First-principles data

At the DD-PBE0 on HSE06 geometries level, the (C(B) + H(i)) complex in hexagonal boron nitride (expt. lattice, charge state +1, total spin 1/2, point group ≈ C3v) (remark: this charge is never the stable one) shows a net unpaired spin on all boron atoms combined of 0.01 electrons, a net unpaired spin on all carbon atoms combined of 0.05 electrons, a net unpaired spin on all hydrogen atoms combined of 0.18 electrons and a net unpaired spin on all nitrogen atoms combined of 0.77 electrons.